Task: estimate the RPBE//rev-vdW-DF2 result for bond cleavage in MoON* yielding MoN* and O* on the Mo/N-terminated (001) facet of β-phase Mo2N.
Answer: forward barrier E_a,fwd, referenced to the adsorbed reactant 1.31 eV